First-principles data

substrate-free 1L 2H-WSe<sub>2</sub> with one Al adatom by rev-vdW-DF2 (remark: not checked against measurements) -> formation energy when neutral (from fcc Al) 2.25 eV
Pd on S's site in free-standing monolayer 2H-MoS2 by r2SCAN+rVV10 (remark: not checked against measurements) -> formation energy when neutral (from fcc Pd and α-S) 2.84 eV
substitutional CH<sub>3</sub> on the S site in a freestanding 2H-WS<sub>2</sub> monolayer by rev-vdW-DF2 (remark: the same atoms are lower as another defect; not checked against measurements) -> formation energy when neutral (from graphite, H2 gas and α-S) 3.39 eV
P-for-In substitution in a freestanding monolayer of InSe by rev-vdW-DF2 (remark: not checked against measurements) -> formation energy when neutral (from black P and solid In) 2.12 eV